Computed values

| crystal | symmetry | method | result |
|---|---|---|---|
| W₃V | Fm3̄m | DFT (r2SCAN) | ω_log (r2SCAN) 21.1 meV; electron–phonon coupling constant times mean square phonon energy in r2SCAN 109 meV² |
| Bi₂Ra₃O₆ | I4/mmm | DFT (r2SCAN) | B_0 73 GPa |
| HgAgF₃ | R3c | AFQMC on cohesion (with the RPA's size correction) | cohesive energy from auxiliary-field quantum Monte Carlo 2.53 eV per atom; correlation share of E_coh 45 % |
| Nb₂SiC | P6₃/mmc | DFT (r2SCAN) | modulus of rigidity 118 GPa; E 299 GPa |